Computed values

1. Sc2Te3 (scandium(III) telluride) [No. 166], atomically thin sheet, thickness of 2 layers: LDA electron affinity χ 5.12 eV
2. SrCd2P2 [P-3m1], (0001) surface, 14.6 Å film: GGA-PBE electron affinity χ 3.49 eV